formula & system & method & remark & initial-state Zn 1s binding-energy shift (relative to its element's mean in the defect-free film) [eV] & initial-state Zn 1s binding-energy shift (relative to the same atom without the defect) [eV] \\
\hline
amorphous In-Zn oxide (In:Zn = 1:3) & Zn atom (bonded to 4 O; 3.08 Å from the defect) at an O vacancy (charge 0; the missing O was bonded to 1 In and 3 Zn; nearest metals Zn at 1.4 Å, Zn at 1.8 Å, In at 2.0 Å, Zn at 2.5 Å and Zn at 3.1 Å) & r2SCAN meta-GGA & not checked against measurements; a learned potential made the glass; the structure isn't a minimum in HSE06; with the core hole its sign may differ & 0.18 & 0.01 \\
low-density a-InGaZnO4 model with ρ = 5.53 g·cm⁻³ & Zn atom (with a share of the trapped electrons; neighbours O at 1.94, 1.99 and 1.99 Å; nearest metal Ga at 2.55 Å; 1.75 Å from the defect) at an O vacancy (charge 0; the missing O was bonded to 1 In, 1 Ga and 2 Zn; nearest metals Ga at 1.6 Å, Zn at 1.8 Å, In at 2.2 Å, Zn at 2.6 Å and Ga at 3.5 Å) & r2SCAN meta-GGA & not checked against measurements; a learned potential made the glass; with the core hole its sign may differ & 0.49 & 0.70 \\
a-GaZnO (Ga:Zn = 1:1) & Zn atom (bonded to 3 O; 3.97 Å from the defect) at an O vacancy (charge +2; the missing O was bonded to 1 Ga and 3 Zn; nearest metals Ga at 2.5 Å, Zn at 2.6 Å, Zn at 2.7 Å, Zn at 2.8 Å and Ga at 3.6 Å) & r2SCAN meta-GGA & not checked against measurements; a learned potential made the glass; includes a lasting rearrangement of the glass; without the cell's charged background, about 0.2 eV higher per unit of positive charge; with the core hole its sign may differ & 0.06 & -0.18 \\
amorphous In-Ga-Zn-O (In:Ga:Zn = 4:2:3) & Zn atom (bonded to 4 O; 2.61 Å from the defect) at interstitial H (charge -1; as a hydroxyl; nearest metals Zn at 2.4 Å, Zn at 2.6 Å, Ga at 2.7 Å, In at 2.8 Å and In at 2.8 Å) & r2SCAN meta-GGA & not checked against measurements; a learned potential made the glass; metals trap two of the electrons, and in HSE06 such forms are almost never as stable as charge +1; without the cell's charged background, about 0.2 eV higher per unit of positive charge; with the core hole its sign may differ & 0.43 & -0.05 \\
a-InZnO (In:Zn = 1:2) & Zn atom (bonded to 4 O; 3.73 Å from the defect) at an O vacancy (charge 0; the missing O was bonded to 2 In and 2 Zn; nearest metals In at 1.5 Å, Zn at 1.9 Å, In at 2.6 Å, Zn at 3.0 Å and Zn at 3.0 Å) & r2SCAN meta-GGA & not checked against measurements; a learned potential made the glass; with the core hole its sign may differ & -0.24 & -0.04 \\
amorphous In-Ga-Zn-O (In:Ga:Zn = 1:1:2) & Zn atom (bonded to 4 O; 2.47 Å from the defect) at an O vacancy holding two H (charge +2; as one H on metal and a hydroxyl; the missing O was bonded to 1 In and 3 Zn; nearest metals Zn at 2.0 Å, Zn at 2.0 Å, In at 2.1 Å, Zn at 2.4 Å and Zn at 3.6 Å) & r2SCAN meta-GGA & not checked against measurements; a learned potential made the glass; without the cell's charged background, about 0.2 eV higher per unit of positive charge; with the core hole its sign may differ & 0.45 & 0.21 \\
amorphous In-Ga-Zn oxide (In:Ga:Zn = 3:1:2) & Zn atom (bonded to 4 O; 3.66 Å from the defect) at an O vacancy holding one H (charge +1; as H on metal; the missing O was bonded to 1 In, 1 Ga and 2 Zn; nearest metals Ga at 1.7 Å, In at 2.2 Å, Zn at 2.9 Å, Zn at 3.0 Å and Zn at 3.0 Å) & r2SCAN meta-GGA & not checked against measurements; a learned potential made the glass; includes a lasting rearrangement of the glass; without the cell's charged background, about 0.2 eV higher per unit of positive charge; with the core hole its sign may differ & 0.28 & 0.20 \\
amorphous In-Ga-Zn-O (In:Ga:Zn = 1:3:6) & Zn atom (bonded to 4 O; 3.57 Å from the defect) at an O vacancy (charge 0; the missing O was bonded to 1 In, 2 Ga and 1 Zn; nearest metals Ga at 1.7 Å, Ga at 1.7 Å, Zn at 1.8 Å, In at 2.7 Å and Ga at 3.2 Å) & r2SCAN meta-GGA & not checked against measurements; a learned potential made the glass; with the core hole its sign may differ & -0.12 & 0.09 \\
amorphous In-Zn oxide (In:Zn = 1:1) & Zn atom (bonded to 4 O; 3.93 Å from the defect) at an O vacancy holding two H (charge +2; as one H on metal and a hydroxyl; the missing O was bonded to 4 In; nearest metals In at 1.9 Å, In at 2.2 Å, In at 2.3 Å, In at 2.3 Å and Zn at 3.5 Å) & r2SCAN meta-GGA & not checked against measurements; a learned potential made the glass; without the cell's charged background, about 0.2 eV higher per unit of positive charge; with the core hole its sign may differ & -0.16 & -0.03 \\
a-InZnO (In:Zn = 1:5) & Zn atom (bonded to 5 O; 2.34 Å from the defect) at interstitial H (charge -1; as a hydroxyl; nearest metals Zn at 2.3 Å, Zn at 2.3 Å, In at 2.5 Å, Zn at 2.6 Å and Zn at 2.6 Å) & r2SCAN meta-GGA & not checked against measurements; a learned potential made the glass; it may ionize in a larger cell; metals trap two of the electrons, and in HSE06 such forms are almost never as stable as charge +1; includes a lasting rearrangement of the glass; without the cell's charged background, about 0.2 eV higher per unit of positive charge; with the core hole its sign may differ & -0.45 & 0.14 \\
amorphous In-Ga-Zn-O (In:Ga:Zn = 1:2:1) & Zn atom (bonded to 4 O; 2.70 Å from the defect) at interstitial H (charge +1; as a hydroxyl; nearest metals Zn at 2.4 Å, Zn at 2.5 Å, Zn at 2.7 Å, Ga at 3.1 Å and Ga at 3.1 Å) & r2SCAN meta-GGA & not checked against measurements; a learned potential made the glass; without the cell's charged background, about 0.2 eV higher per unit of positive charge; with the core hole its sign may differ & 0.04 & 0.11 \\
amorphous In-Ga-Zn-O (In:Ga:Zn = 4:1:1) & Zn atom (bonded to 4 O; 3.97 Å from the defect) at interstitial H (charge -1; as H on metal; nearest metals Zn at 1.6 Å, In at 1.8 Å, In at 3.0 Å, Ga at 3.2 Å and In at 3.2 Å) & r2SCAN meta-GGA & not checked against measurements; a learned potential made the glass; usually not the lowest form at this charge; without the cell's charged background, about 0.2 eV higher per unit of positive charge; with the core hole its sign may differ & -0.09 & -0.03 \\
amorphous In-Ga-Zn oxide (In:Ga:Zn = 5:1:3) & Zn atom (bonded to 4 O and 1 H; to 4 O without the defect; 1.76 Å from the defect) at interstitial H (charge -1; as H on metal; nearest metals Zn at 1.7 Å, Zn at 1.8 Å, Zn at 1.9 Å, In at 3.3 Å and In at 3.3 Å) & r2SCAN meta-GGA & not checked against measurements; a learned potential made the glass; usually not the lowest form at this charge; without the cell's charged background, about 0.2 eV higher per unit of positive charge; with the core hole its sign may differ & 0.09 & -0.15 \\
amorphous In-Ga-Zn-O (In:Ga:Zn = 1:3:2) & Zn atom (bonded to 4 O; 2.62 Å from the defect) at an O vacancy (charge +2; the missing O was bonded to 1 Ga and 2 Zn; nearest metals Zn at 2.4 Å, Zn at 2.6 Å, Ga at 2.8 Å, Ga at 3.4 Å and Ga at 3.4 Å) & r2SCAN meta-GGA & not checked against measurements; a learned potential made the glass; without the cell's charged background, about 0.2 eV higher per unit of positive charge; with the core hole its sign may differ & 0.29 & 0.17 \\
amorphous In-Ga-Zn-O (In:Ga:Zn = 5:1:6) & Zn atom (bonded to 4 O; 3.83 Å from the defect) at interstitial H (charge +1; as a hydroxyl; nearest metals Zn at 2.5 Å, Zn at 2.6 Å, In at 2.7 Å, In at 3.0 Å and Zn at 3.3 Å) & r2SCAN meta-GGA & not checked against measurements; a learned potential made the glass; without the cell's charged background, about 0.2 eV higher per unit of positive charge; with the core hole its sign may differ & 0.03 & -0.20 \\
amorphous In-Ga-Zn-O (In:Ga:Zn = 1:1:4) & Zn atom (bonded to 4 O; 3.60 Å from the defect) at an O vacancy (charge +2; the missing O was bonded to 2 Ga and 1 Zn; nearest metals Zn at 2.6 Å, Ga at 3.0 Å, Zn at 3.1 Å, Ga at 3.1 Å and In at 3.1 Å) & r2SCAN meta-GGA & not checked against measurements; a learned potential made the glass; includes a lasting rearrangement of the glass; without the cell's charged background, about 0.2 eV higher per unit of positive charge; with the core hole its sign may differ & 0.44 & -0.07 \\